First-principles data

Crystal & Space group & Case & expt. & Functional & Work function φ [eV] \\
\hline
LiWN$_{2}$ & P6$_{3}$/mmc & (10-14) surface & - & r2SCAN & 4.7 \\
HgCd2 & P63/mmc & (10-12) surface & - & r2SCAN+rVV10 & 4.2 \\
FeNiB2 & P21/m & (210) surface & - & r2SCAN & 5.2 \\
Nd$_{3}$MoCr$_{2}$B$_{12}$ & C2/m & (111) surface & - & r2SCAN & 3.6 \\
Bi$_{2}$GaO$_{6}$ & P4$_{2}$/mnm & (110) surface & - & r2SCAN & 6.2 \\
Re$_{3}$B & R-3c & (10-14) surface & - & r2SCAN & 4.7 \\
CuNi$_{6}$O$_{12}$ & Imm2 & (130) surface & - & r2SCAN & 6.0 \\
HoB$_{12}$ & Fm-3m & (331) surface & HoB12 (phase not stated): work function 4.43 eV (compact sample, effective value at 1900 K, thermionic emission) & r2SCAN & 4.0 \\
PrMo2Si2C & P4/mmm & (112) surface & - & r2SCAN & 4.0 \\
gamma′-Fe$_{4}$N & Pm-3m & (310) surface & - & r2SCAN & 4.1 \\
Li$_{2}$MgB$_{3}$ & P6$_{3}$/mmc & (11-20) surface & - & r2SCAN+rVV10 & 3.8 \\
La$_{6}$In$_{2}$B & Fm-3m & (111) surface & - & r2SCAN & 3.1 \\
TiW3 & R-3m & (02-21) surface & - & r2SCAN & 4.1 \\
Zr$_{5}$Pb$_{2}$Te & Cmcm & (110) surface & - & r2SCAN+rVV10 & 4.1 \\
Ta$_{3}$B$_{2}$ & P4/mbm & (111) surface & - & r2SCAN & 4.6 \\
CoNi$_{2}$Pt & P4/mmm & (111) surface & - & r2SCAN & 4.9 \\
Pd$_{3}$Ag$_{2}$Au$_{3}$ & I-4m2 & (114) surface & - & r2SCAN & 5.0 \\
VO$_{2}$ & I4/m & (100) surface & VO2 (P21/c): work function 4.81 eV & r2SCAN & 5.6 \\
Y$_{2}$MgAg$_{6}$ & I4/mmm & (112) surface & - & r2SCAN & 3.4 \\
NiGeTe & Pca2$_{1}$ & (010) surface, ISPIN = 1 & - & r2SCAN & 4.3 \\
Ni$_{3}$Si$_{2}$ & P2$_{1}$/m & (001) surface, ISPIN = 1 & - & r2SCAN & 4.9 \\
Gd$_{2}$FeOsB$_{4}$ & P2$_{1}$/m & (10-1) surface & - & r2SCAN & 2.7 \\
Ti$_{2}$NbC$_{2}$N & P6$_{3}$/mmc & (10-10) surface & - & PBEsol & 3.5 \\
A7 Sb & - & (01-15) surface & Sb (rhombohedral, R-3m): work function 4.55 eV & r2SCAN+rVV10 & 4.5 \\